When the (10-10) surface plane of scandium cobalt germanide ScCoGe (No. 189) (16.5 Å film) is calculated with DFT-PBEsol, the density of states within about 0.2 eV of the Fermi level is 0.768 states/eV per atom.
We ran DFT (LDA) on intermetallic ScZrZn2 (110) (No. 225) (11.6 Å film) and found that its density of states within about 0.2 eV of the Fermi level is 0.959 states/eV per atom.
We ran DFT-PBEsol on NiCaAsN (100) (No. 129) (7.3 Å film) and found that its density of states within about 0.2 eV of the Fermi level is 0.519 states/eV per atom.
We ran v2-sregTM on the (001) surface of PdAsS (P213) (8.9 Å film) and found that its density of states within about 0.2 eV of the Fermi level is 0.452 states/eV per atom.